Calculated properties

Task: estimate the one-shot HSE06 on r2SCAN+rVV10 orbitals and geometries result for a freestanding ZrO2 membrane with (001) faces and 6 cation layers, derived from the monoclinic P21/c polymorph (2×1 cell, bare, doped with 2 Sc for Zr and 1 O vacancy per 54 Å² cell, dopants in the outermost cation layer) (remark: not checked against measurements).
Answer: solution energy (taking up bixbyite Sc2O3 and giving off monoclinic ZrO2) 0.018 eV per Sc

Q: What does PBEsol on r2SCAN+rVV10 geometries give for a free-standing (10-10) film of 6 cation layers cut from wurtzite (P63mc) GaN (2×1 cell, bare, doped with 1 Sc for Ga per 33 Å² cell, dopants in the outermost cation layer) (remark: not checked against measurements)?
A: The solution energy (taking up rock-salt ScN and giving off wurtzite GaN) is 0.744 eV per Sc and the change on doping in the vacuum-level step (face near the dopants minus far face) is -1.65 eV.